alpha-quartz SiO2(0001) bearing 9.7 geminal silanol groups per square nanometer, N atom (in C8H26N4Sn; bonded to H, 2 C and Sn; donating an H bond to O) of reacted Sn(NMe2)4 (turned into C8H26N4Sn (with H2 from the slab, on O)), adsorbed at an areal density of 0.70/nm²
functional: PBEsol ΔSCF on r²SCAN+rVV10 geometries
remark: its lab check passed, but had no case like this; other products may be lower
EB(N 1s) (adsorbate-free surface E_vac = 0, calibrated to one experimental line): 405.50 eV

Cl-covered Si(100)-p(2×1) with all dimers doubly occupied (one Cl per dimer Si), N atom (in C4H12N2Sn; bonded to 2 C and Sn; N-C 1.45 Å, N-Sn 2.02 Å) of reacted Sn(NMe2)4 (split into C4H12Cl2N2Sn (with Cl2 from the slab, with no bond to the surface) and 2 × C2H6N (on Si)), adsorbed at an areal density of 0.85/nm²
functional: r²SCAN ΔSCF on r²SCAN+rVV10 geometries
remark: its lab check passed, but had no case like this; other products may be lower
EB(N 1s) (adsorbate-free surface E_vac = 0, calibrated to one experimental line): 403.35 eV